| Crystal | System | Method | Remark | q_Bader(attacked Si) [e] | Leaving C Bader charge [e] | QTAIM charge of the molecule's F atom [e] | Bader charge on the transferred H atom [e] |
|---|---|---|---|---|---|---|---|
| hydrogenated amorphous silicon carbonitride (SiCN:H) with 39% H (modelled as Si36N22C28H54) | reaction Si-C + HF → Si-F + H-C of one molecule with one Si-C bond, at one 1.89 Å bond picked as typical, with the attacked Si bonded to 3 N and 1 C, and the leaving C to 2 H and 2 Si at angles of 107°, 110° and 115° to the bond, with the molecule beside it, before it reacts | r²SCAN+rVV10 | the glass is a bond-switching model | 2.99 | -1.43 | -0.80 | 0.71 |